* PtAu5Zn6 (Immm): r2SCAN shear modulus of elasticity 19.5 GPa, Young's modulus E 55.9 GPa, Poisson's ratio ν 0.43, mass per unit volume 14.1 g/cm^3, bulk modulus (K) 140 GPa, universal anisotropy 27
* CrMnAl2 (P4mm, No. 99): r2SCAN average spin moment per Cr atom including induced moments 2.11 Bohr magnetons, average spin moment per Mn atom including induced moments 2.82 Bohr magnetons
* CsAgTc2O8 (C2/m): r2SCAN technetium electric field gradient (V_zz) 2.02 ×10²¹ V/m², EFG asymmetry parameter η at the Tc site 0.56, Tc quadrupolar coupling magnitude 6.30 MHz, max. NQR freq. (Tc) 1.02 MHz
* Ni2Pt6Zn (P42/mnm, No. 136): r2SCAN plasma frequency 4.28 eV, RMS Fermi velocity 3.81 ×10⁵ m/s, resistivity–mean free path product (ρλ) 11.2 ×10⁻¹⁶ Ω m², minimum unscreened plasma frequency 4.17 eV, largest intraband plasma frequency 4.49 eV, product of bulk resistivity and mean free path (ρ_0λ) along the optimal axis 10.0 ×10⁻¹⁶ Ω m²
* GdSeF (P4/nmm, No. 129): r2SCAN shifted to the HSE06 gap theoretical energy difference ΔE (absorption onset minus band gap) 0.42 eV, photon energy at which the direct absorption coefficient reaches 10 μm⁻¹ 2.86 eV, direct optical absorption coefficient α at λ = 589 nm 0.48 per μm, maximum theoretical PV efficiency for a 0.5-micrometer-thick absorber (direct absorption only) 16.0 %
* RhPtCuZn (F-43m): r2SCAN bulk modulus 206 GPa
* alpha-P4S4 (C2/c): HSE06 theoretical minimum vertical gap between the valence and conduction bands 2.94 eV, theoretical fundamental gap including spin–orbit effects 2.89 eV
* Pd7SnSi2 (I4/mmm): r2SCAN interband ε_2 at 0.5 eV 71, interband ε_2 at 0.75 eV 36, interband ε_2 at 1 eV 23, interband ε_2 at 1.25 eV 21, interband ε_2 at 1.5 eV 21, interband ε_2 at 2 eV 18
* MgCdMnTe3 (P3m1, No. 156): r2SCAN+rVV10 minimum manganese–tellurium bond distance d_min 2.73 Å, minimum magnesium–tellurium bond distance d_min 2.78 Å, minimum cadmium–tellurium bond distance d_min 2.81 Å
* PtCuIn (P4/nmm, No. 129): r2SCAN E_form -0.33 eV per atom
* Rb3AlS3 (C2/m, No. 12): r2SCAN+rVV10 theoretical band gap 3.21 eV
* RbK3Mn2F12 (P-4m2, No. 115): r2SCAN+U energy above the convex hull 6 meV per atom, mass per unit volume 3.23 g/cm^3
* Sc5InSi2 (I4/mcm, No. 140): r2SCAN scandium 3d density of states at the Fermi energy per eV per scandium atom 0.91, indium 5s density of states at the Fermi energy per eV per indium atom 0.008, indium 5p density of states at the Fermi energy per eV per indium atom 0.099, silicon 3p density of states at the Fermi energy per eV per silicon atom 0.10
* ZrRh4Zn2Ge (P4/mmm, No. 123): r2SCAN reflectivity for light of wavelength 450 nm 54 %, reflectivity for light of wavelength 550 nm 53 %, reflectivity for light of wavelength 633 nm 50 %, reflectivity for light of wavelength 650 nm 49 %
* TiPd5Ge (P4/mmm, No. 123): r2SCAN volume per atom 15.4 Å³/atom
* AgVP2S6 (P2/c, No. 13): r2SCAN+rVV10 phosphorus electric field gradient (V_zz) 2.70 ×10²¹ V/m², EFG asymmetry parameter η at the P site 0.88
* hexagonal ScRuSi: r2SCAN ρλ product along the least favorable axis 189 ×10⁻¹⁶ Ω m²
* Fe5Co3 (Im-3m, No. 229): r2SCAN minimum iron–cobalt bond distance d_min 2.46 Å, first-neighbor distance r(Fe–Fe) 2.46 Å
* C6H10Ag2I2N2S2 (P-1, No. 2): r2SCAN+rVV10 shifted to the HSE06 gap theoretical energy difference ΔE (absorption onset minus band gap) 0.25 eV, photon energy at which the direct absorption coefficient reaches 10 μm⁻¹ 2.65 eV, direct optical absorption coefficient α at λ = 589 nm 0.060 per μm, maximum theoretical PV efficiency for a 0.5-micrometer-thick absorber (direct absorption only) 15.6 %
* BaPuF6 (Fm-3m, No. 225): r2SCAN energy separation to the next valence band of the same spin 0.55 eV
* Y6GaSe5 (C2/m): r2SCAN (remark: metallic, and in good metals electrons carry most of the heat) Pugh ratio (K/G) 1.62, longitudinal elastic wave velocity (v_l) 4.93 km s⁻¹, shear wave velocity 2.87 km s⁻¹, average sound velocity 3.18 km s⁻¹, θ_Debye 326 K, minimal lattice thermal conductivity (k_min) 0.70 W m-1 K-1
* Ca4PdAg3 (P4/mmm, No. 123): r2SCAN (remark: metallic, and in good metals electrons carry most of the heat) Pugh ratio (K/G) 2.30, longitudinal elastic wave velocity (v_l) 3.71 km s⁻¹, shear wave velocity 1.95 km s⁻¹, average sound velocity 2.18 km s⁻¹, θ_Debye 224 K, minimal lattice thermal conductivity (k_min) 0.51 W m-1 K-1
* CsMo4O4(P3O10)(P2O7)2 (P-1): r2SCAN+U theoretical band gap 2.76 eV
* Hg3BrF (Imm2, No. 44): r2SCAN+rVV10 electron mass parallel to the b-axis 0.10 m_0, effective electron mass in the c direction 0.39 m_0, effective electron mass in the a direction 0.45 m_0